{"formula": "gas-phase reaction Al(C2H5)2(acac) → Al(C2H5)(acac) + C2H5", "case": "acac: acetylacetonate", "xc": "optB88-vdW//PBE0-D3(BJ)", "remark": "not checked against measurements", "enthalpy of reaction at 298 K [kJ/mol]": 297.1}
{"formula": "gas-phase reaction MoI3 + SiH4 → MoHI2 + SiH3I", "xc": "r²SCAN-D4//PBE0-D3(BJ)", "remark": "not checked against measurements", "enthalpy of reaction at 298 K [kJ/mol]": 89.6}
{"formula": "gas-phase reaction ZnH(vinyl) → ZnH2 + C2H2", "xc": "ωB97M(2)//PBE0-D3(BJ)", "remark": "not checked against measurements", "enthalpy of reaction at 298 K [kJ/mol]": 160.4}
{"formula": "gas-phase reaction Ru(C2H5)Cp(CO) + B(OH)(OSiH3)2 → RuH(OB(OSiH3)2)(C2H5)Cp(CO)", "case": "second reactant: a molecular model of boron's hydroxyl; surface modeled: silica", "xc": "PBE0-D3(BJ)//ωB97X-D3(BJ)", "remark": "not checked against measurements; a species has a lower, rearranged form", "ΔH_rxn at 298 K [kJ/mol]": 36.5}